Calculated properties

CrB-type YGe(0 1 0) surface, t_film = 16.1 Å
functional: DFT (PBEsol)
work function: 2.6 eV

rhombohedral BeSiCTe (space group No. 160), two-dimensional structure, 1 layer thick
functional: DFT-LDA
remark: doubtful
work function: 5.0 eV

rhombohedral GeBiSbTe4 (space group No. 160), two-dimensional structure, 2 layers thick
functional: rev-vdW-DF2
remark: doubtful
work function: 5.4 eV

hcp Au (space group P63/mmc), (0001) surface, 12.2 Å film
functional: DFT (PBE)
work function: 5.3 eV
lab value: Au (Fm-3m): work function = 4.9 eV (293 K, typical value)